First-principles data

crystal & symmetry & case & theory & remark & result & expt. \\
\hline
LaIrIn & Pnma & - & r2SCAN & - & bulk modulus B0 102 GPa & - \\
Ti5Re2O14 & P21/c & - & HSE06 & - & calculated band gap 1.61 eV & - \\
K₂Li₂TlHg₂VS₈ & P222 & - & r2SCAN & - & crystal density 4.09 g/cm3; energy relative to competing phases 63 meV/atom; E_coh per atom 3.13 eV/atom & - \\
Tb₄ReGa₁₂ & Im3̄m & - & r2SCAN & - & crystal density 8.69 g/cm3; energy relative to competing phases 32 meV/atom; density of states at the Fermi energy 0.50 per eV per atom & - \\
LiCaYMgS₄ & P2/m & - & a fit to the RPA's screening (on r²SCAN's bands) & - & inverse range of the dielectric screening 1.28 Å⁻¹ & - \\
Mo2P & Pnnm & - & r2SCAN & - & bulk modulus B0 246 GPa & - \\
Mg₈TiHg₅Zn₂ & Pmm2 & (114) face & r2SCAN & on the second side of (114), next to Mg and Ti & r2SCAN dissociative adsorption energy of H₂ (adjacent fragments) -0.58 eV & - \\
Bi₂TeS₂ & Pnma & - & r²SCAN+D4 & - & net magnetization 0.00 μB per atom & - \\
orthorhombic MgGeN₂ & - & (010) face & r2SCAN & - & surface energy 1.87 J m-2 & - \\
TlAgZn₇Be₇S₁₆ & Cm & - & r²SCANh & - & formation enthalpy -0.95 eV/atom & - \\
LiSrYbAlSbSe₂ & P6₃/mmc & - & r2SCAN & - & crystal density 5.20 g/cm3; energy relative to competing phases 43 meV/atom; E_coh per atom 3.85 eV/atom & - \\
Zr₅HgCdPbB₈ & P3m1 & - & r2SCAN & - & volume per atom 13.6 Å³ per atom & - \\
V4Ni12Cu3Zn & P4mm & - & r2SCAN & - & formation enthalpy -0.18 eV/atom & - \\
Ti6Re2Os3Hg5 & P4/mmm & - & r²SCAN+rVV10 & - & crystal density 13.34 g/cm3; E_coh per atom 5.10 eV/atom; density of states at the Fermi energy 0.341 per eV per atom & - \\
GdZn₁₅GaGe₁₅As₂₄P₈ & P1 & - & r2SCAN & - & volume per atom 22.1 Å³ per atom & - \\
Mg₂SiO₄ & R3̄ & - & HSE06 & - & calculated band gap 6.04 eV & Mg2SiO4 (forsterite, Pnma): optical gap = 7.5 eV (single crystal, onset of absorption, possibly excitonic, band gap may be higher, optical transmission) \\
Cu8HfTa7O24 & P2 & (001) surface & r2SCAN & - & surface energy 0.84 J m-2 & - \\
Cd₄TeS₇ & R3 & (213̄1) face & r²SCAN+rVV10 & - & surface energy 0.53 J m-2 & - \\
CaAl₄O₇ & C2/c & - & r²SCAN+rVV10 & - & modulus of rigidity 48 GPa; Young's modulus 128 GPa & - \\
CaLaFeTaO₆ & Pc & - & r²SCAN+U & - & bulk modulus B0 157 GPa & - \\
Pt₆Al₃Ge₂Si & P2₁ & (001) face & PBEsol & - & surface energy 1.61 J m-2 & - \\
Ag₃PO₄ & P4̄3n & (221) face & r2SCAN & perhaps lowered by a distortion & surface energy 0.60 J m-2 & - \\
TaFeAl & Imma & - & r2SCAN & - & formation enthalpy -0.31 eV/atom & - \\
Sc₃Al₅O₁₂ & Ia3̄d & - & r²SCAN, with faces that a learned potential relaxed and DFT didn't & - & energy of formation of a 5 nm nanocrystal based on surface slabs optimised with an ML potential instead of DFT -3.333 eV/atom & - \\